Calculated properties

DFT (PBEsol) predicts that tetragonal Ti3Cu2Al2 (space group I4mm) (-3% isotropic strain within the (001) plane) has a density of states N(E) averaged over approximately EF ± 0.2 eV of 0.704 states/eV per atom, a strain energy per atom of 12.25 meV atom⁻¹ and a ⟨σ∥⟩ (tension positive) of -4.481 GPa.
DFT (PBE) predicts that tetragonal TaNbRu2 (space group P4/mmm) has a density of states N(E) averaged over approximately EF ± 0.2 eV of 0.866 states/eV per atom.